DFT results

| Formula | Space group | Case | Theory | Remark | Result |
|---|---|---|---|---|---|
| MgHg3SeTe3 | R3m | (11-20) surface, 4.5 Å film | r²SCAN+D4 | - | conduction band minimum below the vacuum level 3.7 eV |
| Zr₂GaC(112̄0) surface | R3̄m, no. 166 | 9.9-Å-thick slab | DFT-PBEsol | - | surface energy σ 2.3 J/m^2 |
| Hf₃GaN(110) surface | Cmcm, no. 63 | 12.7-Å-thick slab | HISS | doubtful: it includes the strain energy of another functional's geometry | surface energy σ 2.4 J/m^2 |
| Ba2ScAsO6 | Fm-3m | Sn substituting for As, 1 in 4 | SCAN+rVV10 | doubtful: it includes the strain energy of another functional's geometry | substitutional energy 0.7 eV |
| Ti4Co3IrRh4 | P2/c | - | DFT-r2SCAN | - | mean density of states in a window of roughly ±0.4 eV centred on EF 0.774 states/eV per atom |
| Cd₂ZnTe₃(010) surface | Cc, no. 9 | 13.5-Å-thick slab | WC | doubtful: it includes the strain energy of another functional's geometry | surface energy σ 0.3 J/m^2 |
| Ba₃Cu₂O₆ | I4/mmm, no. 139 | - | DFT-PBEsol | - | single-crystal elastic constant C33 169.0 GPa; single-crystal elastic constant C44 42.47 GPa; Poisson's ratio (Voigt–Reuss–Hill average) 0.299; longitudinal sound velocity vl (polycrystalline) 5.104 km/s; isotropic aggregate VS 2.732 km/s; Debye characteristic temperature from elastic data 370.2 K |
| YTlSSe | P6₃mc, no. 186 | tellurium on the selenium site, substitution level 1/8 | HISS | - | computed widest band gap in the vicinity of the Fermi level 2.075 eV; computed E_LUMO − E_HOMO 2.075 eV |
| NbPt₃ | P2₁/m, no. 11 | silver on the niobium site (site 2 of 2), substitution level 1/8 | DFT-HSE06 | - | substitutional energy 3.3 eV |
| Pd₈CuIn₂ | - | (100)-oriented slab, film thickness ~13 Å, plane indexed on the ordered lattice, Ag replacing the outermost In atoms | DFT-PBEsol | - | E_vac − EF 4.8 eV |
| CrPdP(101̄0) surface | P6̄2m, no. 189 | 5.5-Å-thick slab | HISS | - | E_vac − EF 4.3 eV |
| Sc₂Hf₃N₄ | P3̄m1, no. 164 | - | PET-OMAD-S (machine-learned potential) | - | bulk modulus K 195 GPa |